Calculated properties

r2SCAN ΔSCF on r2SCAN+rVV10 geometries gives a surface Hf atom (bonded to 5 O and F, and to C of the adsorbate; 3.3 Å below the adsorbate-free surface's top heavy atom) beside intact adsorbed AlMe3 on HfO₂ (amorphous, 6.7 surface F per nm²) (surface concentration Γ = 0.84 nm⁻²) (remark: its lab check passed, but had no case like this; one small patch, and a learned potential made the glass; the surface is metastable, as it has a lower form; its calibration, in a metal, may not carry over; less sure for a transition metal in a compound) a core-level Hf 4f7/2 binding energy (from the vacuum level of the adsorbate-free surface, calibrated to one measured line) of 22.67 eV.
rev-vdW-DF2 predicts that the band of the bend of OH bonded to Si (mixed with the Si-O stretch of OH bonded to Si; 2 modes per cell) at the reacting site after the step O-H* + O-HfI3* → (O)2HfI2* + HI (earlier: HfI4 binds at O-H and loses I as HI) on amorphous SiO₂ surface carrying 4.1 × 10¹⁴ OH/cm² (supercell cross-section 1.5 nm²) (remark: not checked against measurements; one small patch, and a learned potential made the glass; the product may have lower forms; less sure, as it couples to atoms that were held) has an infrared intensity (per cell, field normal to the surface) of 32 km/mol.